First-principles data

## tetragonal ScMo₂O₆ (100) (space group P4₂/mnm)
r2SCAN meta-GGA results
surface energy σ: 1.16 J m-2

## triclinic (XeF₂)(N₂O₄) (space group P-1)
HSE06 hybrid DFT results
calculated band-gap energy: 3.91 eV

## cubic Fe₂TiSi (110) (space group Fm-3m), nonmagnetic calculation
r2SCAN meta-GGA results
electron work function: 4.42 eV

## CuS2 (space group Pnnm)
isotropic Eliashberg theory in r²SCAN results
isotropic Eliashberg T_c: 0.5 K
experimental value: CuS2 (pyrite, Pa-3): superconducting temperature 1.51 K

## Na2La2TiW2O12 (space group R-3), no spin
r2SCAN meta-GGA results
modulus of rigidity: 54.3 GPa
Young's modulus of elasticity: 138 GPa

## Mg2In2Te5 (space group P-3m1)
r2SCAN meta-GGA results
EPC constant λ at a p-type doping level of 0.1 holes/atom (r2SCAN): 1.01
Allen–Dynes log-average phonon frequency (0.1 holes/atom, r2SCAN): 3.9 meV
anisotropic T_c at a doping of 0.1 holes per atom (r2SCAN): 3.0 K
superconducting critical temperature T_c at a hole concentration of 0.1 per atom in r2SCAN: 2.9 K

## TlCuSe2 (space group I-42d)
r²SCAN+rVV10 results
bulk elastic modulus: 58 GPa

## tetragonal HfMoAl₆ (space group P4/mmm)
r2SCAN meta-GGA results
modulus of rigidity: 98 GPa
Young's modulus of elasticity: 236 GPa